Computed values

VSe2 [P-3m1, #164], free-standing 2D crystal, 1 layer thick / LDA (remark: not the ground state) / magnetic moment per atom: 0.04 μB/atom
alpha′-CoFe, (110) slab, slab thickness = 9.9 Å / PBEsol / magnetic moment per atom: 2.23 μB/atom
CoCrS2Br2 [Pmm2, #25], free-standing 2D crystal, 2-layer / LDA / magnetic moment per atom: 0.49 μB/atom
Co [Fm-3m, #225], (001) slab, slab thickness = 7.0 Å / revPBE / magnetic moment per atom: 1.76 μB/atom
VO2, film, in (100) orientation,, ~11 Å thick, outermost O replaced by Se / HSE06+D3(BJ)-ATM / magnetic moment per atom: 0.38 μB/atom
CoCu [P-6m2], (11-20) surface, 8.6 Å film / PBEsol (remark: doubtful) / magnetic moment per atom: 0.81 μB/atom
TaCrN2 [P3m1, #156] / r2SCAN / magnetic moment per atom: 0.38 μB/atom
L12 MnNi3 [Pm-3m, #221] / PBEsol / magnetic moment per atom: 1.17 μB/atom; vs experiment: saturation moment per atom = 1.02 μB (Cu3Au type (L1_2))
TiVO4 [P-42_1m, #113], (100) slab, slab thickness = 9.1 Å / WC / magnetic moment per atom: 0.17 μB/atom
MnS2 [Pa-3], (001) surface, 10.9 Å film / PBEsol / magnetic moment per atom: 0.64 μB/atom
CrNi3 [I4/mmm, #139] / revPBE (remark: not the ground state) / magnetic moment per atom: 0.34 μB/atom
1T-CrTe2, free-standing 2D crystal, 4-layer / RPBE / magnetic moment per atom: 0.82 μB/atom